First-principles data

When a molybdenum interstitial defect in BN (boron nitride) in F-43m is calculated with DFT (r2SCAN) (remark: the spin is unsure; a lower state may be missing), the number of unpaired electrons (q = +3) is 1, the number of unpaired electrons (q = +2) is 0.0, the number of unpaired electrons (q = +1) is 1, the number of unpaired electrons (q = 0) is 0.0, the number of unpaired electrons (q = -2) is 0.0 and the local magnetic moment on the Mo atom in charge state +3, within its PAW sphere is 0.86 μB. We ran DFT (r2SCAN) on aluminum-site molybdenum in YAG (YAG) in Ia-3d (Wyckoff 16a site, 6-fold coordinated by O, mean neighbour distance 1.92 Å) (remark: the spin is unsure) and found that its number of unpaired electrons (q = +3) is 0.0, its number of unpaired electrons (q = +2) is 1, its number of unpaired electrons (q = +1) is 2, its number of unpaired electrons (q = 0) is 3, its local magnetic moment on the Mo atom in charge state +2, within its PAW sphere is 0.85 μB and its local magnetic moment on the Mo atom in charge state +1, within its PAW sphere is 1.69 μB. We ran DFT (r2SCAN) on carbon-site hydrogen in 4H-silicon carbide in P6_3mc (Wyckoff 2a site, 4-fold coordinated by Si, mean neighbour distance 1.89 Å) and found that its number of unpaired electrons (q = +3) is 0.0, its number of unpaired electrons (q = +1) is 0.0, its number of unpaired electrons (q = 0) is 1, its number of unpaired electrons (q = -1) is 0.0 and its local magnetic moment on the H atom in charge state 0, within its PAW sphere is -0.01 μB. When a substitutional iron impurity in diamond (carbon) is calculated with DFT (r2SCAN), the number of unpaired electrons (q = +1) is 1, the number of unpaired electrons (q = 0) is 0.0, the number of unpaired electrons (q = -1) is 1, the local magnetic moment on the Fe atom in charge state +1, within its PAW sphere is 1.03 μB and the local magnetic moment on the Fe atom in charge state -1, within its PAW sphere is 0.62 μB. We ran DFT (r2SCAN) on silicon-site palladium in alpha-quartz silica (remark: the spin is unsure) and found that its number of unpaired electrons (q = +2) is 0.0, its number of unpaired electrons (q = 0) is 2, its number of unpaired electrons (q = -1) is 1, its number of unpaired electrons (q = -3) is 1, its number of unpaired electrons (q = -4) is 0.0 and its local magnetic moment on the Pd atom in charge state 0, within its PAW sphere is 0.94 μB. We ran DFT (r2SCAN) on fluorine-site silicon in alpha-aluminum fluoride and found that its number of unpaired electrons (q = -3) is 0.0, its local magnetic moment on the Si atom in charge state +2, within its PAW sphere is 0.22 μB, its local magnetic moment on the Si atom in charge state 0, within its PAW sphere is 0.32 μB and its local magnetic moment on the Si atom in charge state -2, within its PAW sphere is 0.28 μB. We ran DFT (r2SCAN) on germanium-site zirconium in rutile germanium dioxide and found that its number of unpaired electrons (q = +1) is 1 and its number of unpaired electrons (q = 0) is 0.0. When indium-site molybdenum in cubic indium arsenide in F-43m is calculated with r2SCAN+rVV10 (remark: the spin is unsure), the number of unpaired electrons (q = +1) is 2 and the local magnetic moment on the Mo atom in charge state +1, within its PAW sphere is 1.66 μB. We ran r2SCAN+rVV10 on Ba on W's site in 2H-WS2 in P63/mmc (remark: the spin is unsure) and found that its number of unpaired electrons (q = +1) is 1, its number of unpaired electrons (q = -1) is 1, its local magnetic moment on the Ba atom in charge state +1, within its PAW sphere is 0.01 μB and its local magnetic moment on the Ba atom in charge state -1, within its PAW sphere is 0.02 μB. When a nitrogen interstitial defect in zincblende cadmium sulfide is calculated with DFT (r2SCAN) (remark: the spin is unsure; a lower state may be missing), the number of unpaired electrons (q = +1) is 2, the number of unpaired electrons (q = 0) is 1, the local magnetic moment on the N atom in charge state +1, within its PAW sphere is 0.72 μB and the local magnetic moment on the N atom in charge state 0, within its PAW sphere is 0.50 μB. When an arsenic interstitial defect in zincblende gallium antimonide is calculated with r2SCAN+rVV10 (remark: a lower state may be missing), the number of unpaired electrons (q = +1) is 0.0, the number of unpaired electrons (q = 0) is 1 and the number of unpaired electrons (q = -1) is 0.0. We ran DFT (r2SCAN) on an arsenic interstitial defect in tetragonal barium titanate (remark: the perfect host is probably unstable at 0 K; a lower state may be missing; the spin is unsure) and found that its number of unpaired electrons (q = +5) is 0.0, its number of unpaired electrons (q = +4) is 1, its number of unpaired electrons (q = +3) is 0.0, its number of unpaired electrons (q = -1) is 0.0 and its local magnetic moment on the As atom in charge state +4, within its PAW sphere is 0.27 μB. We ran r2SCAN+rVV10 on molybdenum-site rhenium in 2H-molybdenum diselenide in P6_3/mmc (remark: the spin is unsure) and found that its number of unpaired electrons (q = +1) is 0.0, its number of unpaired electrons (q = 0) is 1, its number of unpaired electrons (q = -1) is 0.0 and its local magnetic moment on the Re atom in charge state 0, within its PAW sphere is 0.51 μB. We ran DFT (r2SCAN) on interstitial Au in GeSi3 in P-4m2 (an ordered alloy) (remark: the spin is unsure; a lower state may be missing) and found that its number of unpaired electrons (q = +1) is 0.0, its number of unpaired electrons (q = 0) is 1, its number of unpaired electrons (q = -1) is 0.0 and its local magnetic moment on the Au atom in charge state 0, within its PAW sphere is 0.13 μB. We ran DFT (r2SCAN) on aluminum-site sodium in zincblende aluminum phosphide in F-43m (remark: the spin is unsure) and found that its number of unpaired electrons (q = +1) is 1, its number of unpaired electrons (q = 0) is 2, its number of unpaired electrons (q = -1) is 1 and its number of unpaired electrons (q = -2) is 0.0. We ran DFT (r2SCAN) on zirconium-site gold in HfZrO4 (HZO) in P-1 (ordered phase of the alloy) (remark: the spin is unsure) and found that its number of unpaired electrons (q = +1) is 0.0, its number of unpaired electrons (q = -1) is 0.0, its number of unpaired electrons (q = -2) is 1, its number of unpaired electrons (q = -3) is 0.0 and its local magnetic moment on the Au atom in charge state -2, within its PAW sphere is 0.52 μB.